Q: What does r2SCAN+rVV10 with HSE06 band edges give for the interface between Mo(110) and SnO<sub>2</sub>(101) (remark: the interface didn't stay intact)?
A: The electron barrier is -0.25 eV.